CaSnTeO6 in P312 / r²SCAN+rVV10 / E_form: -2.01 eV per atom
hexagonal Hf7B10N2 in P-6m2 / r2SCAN meta-GGA / net magnetic moment μ: 0.00 μB/atom
tetragonal VCd28Li3Se32 in P-42m / r2SCAN meta-GGA / rigidity modulus: 14 GPa / Young's modulus: 37 GPa
Ca3Mg8Rh4 in Fm-3m, (311) surface / r2SCAN meta-GGA / surface energy σ: 1.00 J m-2
tetragonal PbZn3PdHf9 in P4mm / r²SCAN+rVV10 / elongation of the Wulff shape: 1 / ECS flatness: 1.53 / fractional area of the dominant set of symmetry-equivalent faces on the Wulff polyhedron: 31 % / Wulff-averaged surface energy: 1.81 J m-2 / formation energy of a 5 nm nanoparticle: 0.044 eV per atom / sphericity of the equilibrium crystal shape: 0.91
Co8Pt3 in C2/m / r2SCAN meta-GGA / bulk modulus B0: 218 GPa
LaOBr in P4/nmm, (001) surface / r²SCAN+rVV10 / IP: 7.40 eV
tetragonal Th3Ba2As3S2 in I4/mmm / r²SCAN+rVV10 / E_form: -1.87 eV per atom